First-principles data

crystal; space group; case; functional; remark; result
Sn2Ca4N; -; thin (001)-oriented layer, about 7 Å thick (on the ordered crystal's own axes), with Cd for the outermost Ca; r2SCAN; -; DOS within ~0.2 eV of EF 0.383 states/eV per atom
Nb5Ge; Cmmm; (010) surface, 20.3 Å film; vdW-DF3-opt1; -; DOS within ~0.2 eV of EF 1.028 states/eV per atom
Ba3Ga2; -; (110) film, about 12 Å thick, with Eu for the outermost Ba; PBEsol; -; "DOS within ~0.2 eV of EF 0.953 states/eV per atom; near-EF spin polarization 11.50 %; maximum site-projected spin moment 6.954 Bohr magnetons"
W2CoPt; I4/mmm; (100) surface, 7.5 Å film; PBEsol; -; DOS within ~0.2 eV of EF 0.899 states/eV per atom
YPdZn; P-62m; (10-10) surface, 18.7 Å film; vdW-DF3-opt2; -; DOS within ~0.2 eV of EF 0.728 states/eV per atom
tetragonal ZnNiAs; #129; (001) facet, 22.1 Å film; PBEsol; -; DOS within ~0.2 eV of EF 0.504 states/eV per atom
tetragonal Al2GaCu5; #139; (100) facet, 10.5 Å film; r²SCAN+SOC; -; DOS within ~0.2 eV of EF 0.280 states/eV per atom
rhombohedral SnAsTe3; #160; ultrathin sheet, 1 layer; r²SCAN+rVV10; -; DOS within ~0.2 eV of EF 0.480 states/eV per atom
orthorhombic Al3CuCoRh; #38; (010) facet, 10.4 Å film; PBEsol; -; DOS within ~0.2 eV of EF 0.513 states/eV per atom
orthorhombic In2IrCa; #63; (010) facet, 10.4 Å film; HSE06; doubtful; DOS within ~0.2 eV of EF 0.328 states/eV per atom
Sc6NiGa5; Cmmm; (010) surface, 13.9 Å film; HSE06; -; DOS within ~0.2 eV of EF 0.363 states/eV per atom
trigonal AgNbTaS4; #156; ultrathin sheet, 2 layers; MS-PBEl; -; DOS within ~0.2 eV of EF 0.381 states/eV per atom
Pt5Cr; -; thin (010)-oriented layer, about 12 Å thick; mBEEF; -; "DOS within ~0.2 eV of EF 1.130 states/eV per atom; near-EF spin polarization 38.77 %; maximum site-projected spin moment 3.017 Bohr magnetons"
Y3PdAl3Si2; P-62m; -; HSEsol; -; DOS within ~0.2 eV of EF 0.327 states/eV per atom
LaAgPb; P63mc; (11-20) surface, 7.3 Å film; r2SCAN; -; DOS within ~0.2 eV of EF 0.373 states/eV per atom
monoclinic Zn5AuNi6; #10; (001) facet, 18.7 Å film; LDA; -; DOS within ~0.2 eV of EF 0.420 states/eV per atom
hexagonal AlCo3Nb2; #194; (10-10) facet, 8.4 Å film; r2SCAN; -; DOS within ~0.2 eV of EF 1.109 states/eV per atom
tetragonal Pd2NpGe2; #139; (100) facet, 4.1 Å film; HSE06; -; "DOS within ~0.2 eV of EF 0.534 states/eV per atom; near-EF spin polarization 9.83 %"
hexagonal Al3PdRh2Zr3; #189; (10-10) facet, 18.5 Å film; HSE06; -; DOS within ~0.2 eV of EF 0.450 states/eV per atom
hexagonal Zr2Si (dizirconium silicide); #189; (10-10) facet, 12.7 Å film; HSEsol; -; DOS within ~0.2 eV of EF 0.584 states/eV per atom
Co2Ni2GeSi3; Fmm2; (110) surface, 4.4 Å film; HISS; -; "DOS within ~0.2 eV of EF 0.185 states/eV per atom; maximum site-projected spin moment 1.694 Bohr magnetons"
Y2Pt6Al; C2/m; (001) surface, 12.0 Å film; PBEsol; -; DOS within ~0.2 eV of EF 0.457 states/eV per atom
tetragonal BiSn4In10; #87; (100) facet, 11.2 Å film; r²SCAN+SOC; doubtful; DOS within ~0.2 eV of EF 0.316 states/eV per atom
orthorhombic Cu2Pt3Fe; #65; (010) facet, 17.5 Å film; r2SCAN; -; "DOS within ~0.2 eV of EF 0.428 states/eV per atom; near-EF spin polarization -30.26 %; maximum site-projected spin moment 3.596 Bohr magnetons"